Computed values

compound  symmetry  method  magnetic moment per atom [μB/atom]
tetragonal SrPt$_4$B$_4$  I4/m, #87  DFT (r2SCAN)  0.00
cubic Cs$_3$GaICl$_5$  F-43m, #216  DFT-PBE  0.00